Calculated properties

MoSi2 (P63/mmc) / HSE06 with spin-orbit coupling / narrowing of HSE06's band gap by spin-orbit coupling: 0.00 eV